Calculated properties

According to r2SCAN, B4Hf3In (space group No. 187) has a ρ_calc of 11.18 g/cm³, a ΔE vs. competing phases of 11 meV/atom, an E_coh of 6.68 eV atom⁻¹ and a D(EF) of 0.25 per eV per atom.
According to HSE06, Be2HgS5Zn2 (space group No. 13) has a calculated band gap Eg of 3.00 eV.
According to r2SCAN, the (101) surface of Ir2RuZr (space group No. 123) has a surface formation energy of 2.66 J/m².
At the the study of adsorption in HSE06+D4 (starting from r2SCAN+rVV10's structures) level, the (1112) surface of Cd7Sb2Te4 (space group No. 137) shows a ΔE_O* (HSE06+D4) of 1.25 eV, a ΔE_S* (HSE06+D4) of -0.32 eV and a ΔE_O* − ΔE_S* at the HSE06-D4 level of 1.57 eV.